r²SCAN predicts that YMnNiP2 (I-4m2) has a ΔEf of -0.98 eV per atom.

r²SCAN gives TiNiP2 (Pnma) a ΔEf of -0.86 eV per atom.

r²SCAN predicts that Co5Cu (Amm2) has a ΔEf of 0.08 eV per atom.

r²SCAN predicts that ordered Ta1.5Nb1.5Sn (Pmm2) has a ΔEf of -0.16 eV per atom.

r²SCAN gives LaRh2Al3 (P6/mmm) a ΔEf of -0.86 eV per atom.

r²SCAN gives MgRuSi (I4mm) a ΔEf of -0.47 eV per atom.

r²SCAN gives Y3Ru3Al (Cmcm) a ΔEf of -0.45 eV per atom.

r²SCAN predicts that Sc2RhPdGa4 (Amm2) has a ΔEf of -0.80 eV per atom.